Computed values

Lu2SO2 [Ima2]
functional: PBEsol
remark: doubtful: the cell and its end members may not have kept one structure
energy of mixing from Lu2S3 and Lu2O3 in the R-3c structure: 33.15 meV/atom